Simulation summary

Calculations on Sc2Ir5SiB2 [P4/mbm] with HSE06 + SOC yield an undoped Seebeck coefficient α at room temperature (scattering rate ∝ DOS) of -19 μV K⁻¹, an undoped Seebeck coefficient α at 600 K (scattering rate ∝ DOS) of -35 μV K⁻¹ and an undoped Seebeck coefficient α at 900 K (scattering rate ∝ DOS) of -47 μV K⁻¹.